reaction Ni(CH2CHCH2)(Cp)* → Ni(cyclo[CCHCHCHCH])(CH2CHCH2)* + H* on Ni-terminated δ-Ni2Si(100) (axes b < a < c) precovered with 2.9 N(CH3)2 per nm², cell cross-section 1.05 nm^2 / RPBE//rev-vdW-DF2 (remark: the layer rearranges into a higher form than its reference, and a lower one may exist; it binds differently on the clean surface) / transition-state energy relative to that on the clean surface, both referenced to the gas phase: 1.68 eV
A-La₂O₃, Sr-on-La substitution neighboring an Y-on-La substitution, charge 0, spin 1/2, about C1 symmetry, nucleus: Sr with 7 O at 2.42 to 2.88 Å, part of the defect, 2.72 Å from the atom with the most spin / HSE06 hybrid DFT (remark: a lower, rearranged state exists; the isotropic part lacks core polarization) / strontium-87 Fermi-contact hyperfine coupling: 6.86 MHz / axial part (A∥ − A_iso)/2 of the ⁸⁷Sr hyperfine interaction: 0.41 MHz
an extra Mo atom in amorphous Y2Si2O7, charge +4, mean over cells' lowest sites / r2SCAN meta-GGA (remark: this method missed its lab check; a learned potential made the glass) / nearest-neighbor distance of Mo: 1.96 Å
Cu3Sn (Pmmn), (100) surface, D0a structure, axes b < c < a, 16.4 Å slab, with a stepped cut in a cell of 4.28 × 9.56 Å / r2SCAN meta-GGA / work function φ: 4.47 eV
3C-SiC (F-43m), interstitial Si, 3C polytype, charge +3, spin 1/2, about C3v symmetry, nucleus: Si with 4 C at 1.82 to 1.83 Å and 6 Si at 2.38 to 2.40 Å, part of the defect and with the most spin / HSE06 hybrid DFT (remark: the cell is far too small for this state; the isotropic part lacks core polarization) / ²⁹Si isotropic hyperfine coupling constant: -2.57 MHz / axial component b of the ²⁹Si hyperfine tensor (A∥ = a + 2b): -2.33 MHz
anatase (TiO₂), Mn-on-Ti substitution, charge -2, spin 5/2, about D2d symmetry, nucleus: O with 2 Ti at 1.86 to 1.87 Å and 1 Mn at 2.19 Å, 2.19 Å from the atom with the most spin, mean of 2 alike / r2SCAN on HSE06 geometries (remark: the sign means little, as η is near 1) / electric quadrupole interaction constant eQV_zz/h of O-17: 1.02 MHz
HfO₂-on-silicon system with (001) substrate orientation, Si atom (bonded to 1 H at 1.51 Å, 1 O at 1.65 Å and 2 Si at 2.39 to 2.42 Å; bonded to the added H; 0.1 Å into the Si from the interface) at an O vacancy with added 2 H (charge 0; at the interface) in a stack / PBEsol ΔSCF on HSE06 geometries (remark: atoms' shifts narrowly missed their lab check; one small model of the interface; the frozen core made Si's shifts 12% too large in test molecules) / Si 2p BE shift vs. the same atom without the defect: -0.58 eV / initial-state part of the defect-induced Si 2p BE shift (same atom, with vs. without the defect): -0.44 eV / contribution of final-state screening to the silicon 2p XPS shift compared with the same atom without the defect: -0.14 eV
As₂Se₃ (C2/m), interstitial Pd atom, μi = μi(pure element) for every species / r2SCAN+rVV10 with HSE06 band edges (remark: a lower state may be missing; not checked against measurements) / midgap formation energy: 0.35 eV / defect charge state q (EF at midgap): 0.00 e
crystalline Fe₂O₃ (R-3c), etch reaction 1/2 Fe2O3(s) + 3 CH3OH(g) → Fe(OCH3)3(g) + 1.5 H2O(g) / RPBE//r2SCAN+rVV10 (remark: only r2SCAN+rVV10 has a lab check's verdict) / overall reaction energy per atom removed: 0.99 eV
adsorbate-free (0001) surface of the α polymorph of Al₂O₃, band of the symmetric C-H stretch of CH3 bonded to Si (2 modes per cell) at the reacting site after the step SiMe2(NMe2)2 → SiMe2(NMe2)* + NMe2*, supercell cross-section 1.4 nm² / DFT (PBEsol) (remark: such values missed their lab check in r2SCAN+rVV10; other bonds also changed, which the equation doesn't show; the product may have lower forms) / intensity-weighted harmonic frequency ΣI_iω_i/ΣI_i: 2885 cm⁻¹
β-Si3N4(0001) with 6.0 OH and 6.0 NH per nm², O atom (bonded to C and Al; accepting 2 H bonds from O) of intact adsorbed AlMe2(OiPr), coverage 0.67 per nm² / PBEsol ΔSCF on r2SCAN+rVV10 geometries (remark: not checked against measurements; the surface is metastable, as it has a lower form) / shift in oxygen 1s binding energy from that of oxygen bonded to carbon and aluminum in dimethylaluminium isopropoxide vapour: -0.08 eV
bare (110)-oriented NiAl surface, ordered monolayer of the phosphonic acid C11H25O4P (R-PO(OH)2 → RPO3H* + ½ H2, R = 11-hydroxyundecyl), surface density 4.33 molecules per nm², 1 in each cell / BEEF-vdW on rev-vdW-DF2 geometries (remark: not checked against measurements) / SAM formation energy per molecule vs the unfunctionalized surface and gas-phase precursor (negative if exothermic): -2.91 eV / substrate work function before coating: 4.93 eV
In₄AsP₃ (P4̄3m), interstitial Li atom, ordered phase of the alloy / r2SCAN+rVV10 with HSE06 band edges (remark: a lower state may be missing) / upper limit of the stable charge-state range: 1 e / lowest stable net charge: 0.00 e
adsorbed MoF₆ reacting with adsorbed H to give adsorbed MoF₅ plus adsorbed HF on the Si-terminated (110) surface of Mo₃Si precovered with 14.8 H per nm², cell cross-section 1.35 nm^2 / rev-vdW-DF2 (remark: this method missed its lab check on clean surfaces' barriers; the layer rearranges into a higher form than its reference, and a lower one may exist) / ΔE‡ from the separately adsorbed reactants: 1.87 eV / transition-state energy relative to that on the clean surface, both referenced to the gas phase: 0.39 eV
gas-phase dissociation TeMe(NHtBu) → TeMe + NHtBu / CCSD(T)//ωB97X-D3(BJ) (remark: not checked against measurements) / D_0: 2.06 eV
surface reaction Si₂H₆(ads) → 2 SiH₃(ads) on Co/Si-terminated CoSi(100) with 3.4 CO per nm² coadsorbed, cell cross-section 1.17 nm^2 / RPBE//rev-vdW-DF2 / ETS − E(separately adsorbed products): 0.88 eV / apparent activation barrier, referenced to the gas-phase reactant: -0.65 eV
h-BN (P6₃/mmc), C-on-N substitution neighboring a C-on-N substitution, at the measured lattice, charge -1, spin 1/2, about C2v symmetry, nucleus: B with 2 N at 1.45 to 1.46 Å and 1 C at 1.50 Å, 1.5 Å from the atom with the most spin, mean of 2 alike / PBEsol on HSE06 geometries / isotropic ¹¹B hyperfine coupling constant: -5.96 MHz / axial part b of the boron-11 hyperfine tensor (where A∥ = a + 2b): 3.13 MHz / nuclear quadrupole coupling constant of ¹¹B: 3.88 MHz / Voronoi spin population of the atom: 0.056 electrons
interstitial Cu near the a-Al₂O₃/a-InGa₃Zn₂O₈ interface, 1.0 Å from interface 2 in a-InGa₃Zn₂O₈, bonded to 4 O for q = +3 and to 2 O for q = +1 / TASK (remark: one site in one model; includes a wider rearrangement of the stack; the defect moves or rebonds away from this site; not converged with the cell's size) / U_eff = E(q+1) + E(q−1) − 2E(q) at q = +2: 1.33 eV
Ga dangling bond (backed by two As and one O) with added SH near the interface of Al2O3 on cation-terminated In0.5Ga0.5As(001), 0.3 Å inside In₀.₅Ga₀.₅As from interface 2, where its bottom cation-terminated (001) surface meets Al₂O₃ / HSE06 hybrid DFT (remark: one site in one model; the site was built around H, so may be tight; a lower structure may be missing; the passivant also bonds to other atoms; not checked against measurements) / passivation reaction energy (negative if exothermic) exchanging atoms with orthorhombic S8 and H2 molecules (Fermi level at mid-gap of In0.5Ga0.5As): -0.63 eV / energy of passivation by H₂S with release of 1/2 H₂ (exothermic if negative), Fermi level at mid-gap of In₀.₅Ga₀.₅As: -0.20 eV
an O vacancy near the interface of SiO2 on the polar faces of Al0.25Ga0.75N, 5.8 Å into the amorphous SiO2 from interface 2, the N face, (000-1), of Al0.25Ga0.75N against SiO2, at a site bonded to 2 Si / TASK (remark: one site in one model; shallow levels aren't counted; a nearby site is lower; a lower state of another sort isn't counted) / q(EF = E_VBM), Al₀.₂₅Ga₀.₇₅N: 2 e / thermodynamically stable charge state at EF = E_CBM in Al₀.₂₅Ga₀.₇₅N: 0.00 e
Al on the W site at the tetragonal WSi₂(110)/Si-terminated 3C-SiC(111) coincidence interface, areal solute density 1/0.71 nm⁻², commensurate 4:9 surface cells, θ = 0.2°, ε(SiC) = -1.7%, -2.5% / DFT (PBEsol) (remark: not checked against measurements; an idealized interface, with no sites tried inside the SiC) / ΔE_seg for the lowest-energy segregation site, bulk WSi₂ substitutional reference (negative = attractive): -1.84 eV
amorphous InGaO_x (In/Ga = 3/1), In atom (bonded to 5 O; to 6 O without the defect; 3.59 Å from the defect) at an O vacancy with one H 2.3 Å away (charge -1; as H on metal; the missing O was bonded to 4 In; the metals nearest to the vacant site are Ga at 1.6 Å, In at 2.2 Å, In at 2.3 Å, In at 2.6 Å and In at 3.7 Å) / r2SCAN meta-GGA (remark: not checked against measurements; a learned potential made the glass; it may ionize in a larger cell; metals trap two of the electrons, and in HSE06 such forms are almost never as stable as charge +1; without the cell's charged background, about 0.2 eV higher per unit of positive charge; with the core hole its sign may differ) / initial-state In 1s core-level shift (CLS) from the mean In binding energy in the defect-free film: 0.12 eV / initial-state ΔBE(In 1s) vs. the same atom without the defect: 0.17 eV
α-cristobalite SiO₂(101) surface with 4.9 single silanol groups per nm², band of the O-H stretch of hydrogen-bonded OH2 bonded to Mg (one mode per cell) at the reacting site before the step Mg-O-H* + HfCl4 → Mg-O-HfCl3* + HCl (earlier: MgCp2 binds at O-H and loses Cp as CpH, then H2O replaces the grafted group's Cp with OH, releasing CpH), supercell cross-section 1.6 nm² / DFT (PBEsol) (remark: not checked against measurements; other bonds also changed, which the equation doesn't show; rough, from few k-points) / integrated IR absorption intensity per cell, summed over both in-plane polarisations: 1200 km/mol
interstitial hydrogen close to the interface between HfO₂ and GaAs(110), 1.7 Å into the amorphous HfO2 from interface 2, the lower (110) face of GaAs against HfO2, bonded to 1 O at charge +1, bonded to 1 Ga + 1 Hf at charge -1 / HSE06 hybrid DFT (remark: one site in one model; a metastable level; the H stays a proton, with its electrons on the stack's own atoms; its depth differs with its charge; this method missed its lab check) / (0/-1) charge transition level above the VBM of GaAs: 0.22 eV / EC − Et (0/-1, GaAs): 1.03 eV / 0/-1 trap level above the valence band edge of amorphous HfO₂: 3.34 eV / (0/-1) charge transition level below the CBM of amorphous HfO₂: 2.21 eV
the gas-phase dissociative electron attachment e⁻ + AlMe3(PH3) → AlMe2(PH3)⁻ (as loosely held pieces) + CH3 / r2SCAN-D4//ωB97X-D3(BJ) (remark: not checked against measurements; another form is lower in this method) / thermochemical onset at 0 K: 2.83 eV
gaseous Mg(thf)(C5H5)2, from the crystal with space group C2/c, 2 formula units per primitive cell / rev-vdW-DF2 / magnitude of the molecular dipole: 6.13 D / harmonic wavenumber of the lowest-frequency vibrational mode: 2 cm⁻¹ / mean bond length ⟨d(Mg–O)⟩: 2.109 Å / mean bond length ⟨d(Mg–C)⟩: 2.427 Å
surface reaction SiH₃CH₃(a) → CH₃(a) + SiH₃(a) on Si-terminated CoSi₂(111) with Cl preadsorbed at 9.9 atoms nm⁻², cell cross-section 1.12 nm^2 / harmonic transition-state theory on optB88-vdW//rev-vdW-DF2 (remark: the same calculation in rev-vdW-DF2 missed its lab check on clean surfaces' barriers; the surface itself rearranges; the layer has a lower arrangement that the search missed; may include a further rebuilding of the surface; no saddle, and the path may rise further) / 200 °C forward rate constant, log10(k/s⁻¹): -21.2 / 300 °C forward rate constant, log10(k/s⁻¹): -14.9 / 400 °C forward rate constant, log10(k/s⁻¹): -10.4
amorphous In-Zn oxide (In:Zn = 1:2), O atom (bonded to 1 In and 3 Zn; 2.70 Å from the defect) at an O vacancy with two H 4.3 Å away (charge 0; as two H on metals; the missing O was bonded to 4 In; the metals nearest to the vacant site are In at 2.2 Å, In at 2.7 Å, In at 2.7 Å, In at 2.9 Å and Zn at 3.0 Å) / HSE06 on r2SCAN geometries (remark: such values missed their lab check; a learned potential made the glass; includes a lasting rearrangement of the glass) / ¹⁷O NMR quadrupolar coupling parameter C_Q: 2.75 MHz
otherwise H-covered AlN(0001)-2×2 with N adatoms, reaction C2H5* + H* → C2H6(g) (recombinative desorption) at an adatom and the nearest rest atom (N-C2H5 and Al-H), 1.00 nm² cell / HSE06-D3(BJ)//r2SCAN+rVV10 (remark: not checked against measurements) / reaction energy including product desorption: 2.01 eV / reaction energy with products still adsorbed: 1.51 eV / E_des of the gaseous product: 0.50 eV
Y,Mo-codoped polar orthorhombic HfO₂ (Pca2₁) with 6.25% Y and 3.12% Mo on the cation sites, fully relaxed (zero stress), one Hf₂₉Y₂MoO₆₄ SQS realization, single ferroelectric domain, Voigt axes 1 ∥ long lattice vector and 3 ∥ P counted from fluorite / r2SCAN+rVV10 (remark: not checked against measurements) / elastic stiffness constant C11: 377 GPa / elastic stiffness constant C22: 397 GPa / elastic stiffness constant C33: 389 GPa / elastic stiffness constant C23: 129 GPa / elastic stiffness constant C13: 112 GPa / elastic stiffness constant C12: 144 GPa
a single Sn adatom on bare wurtzite ZnO(10-10) / transition-state theory on HSE06//r2SCAN+rVV10 with r2SCAN+rVV10's prefactor (remark: the same calculation in r2SCAN+rVV10 missed its lab check on barriers; the adatom is metastable, as it's lower once it enters or rearranges the surface; assumes that the spin changes freely along the path) / hopping rate per path in the second easiest direction at 25 °C: 7.8e-11 s⁻¹ / hopping rate per path in the second easiest direction at 100 °C: 3.6e-06 s⁻¹ / hopping rate per path in the second easiest direction at 250 °C: 0.74 s⁻¹ / hopping rate per path in the second easiest direction at 400 °C: 660 s⁻¹
bare (111)-oriented platinum surface, ordered monolayer of the carboxylic acid C19H38O2 (R-COOH → RCOO* + ½ H2, R = octadecyl), surface density 5 molecules per nm², 1 in each cell / r2SCAN+rVV10 on rev-vdW-DF2 geometries (remark: not checked against measurements) / SAM formation energy per molecule vs the unfunctionalized surface and gas-phase precursor (negative if exothermic): -1.82 eV / substrate work function before coating: 5.84 eV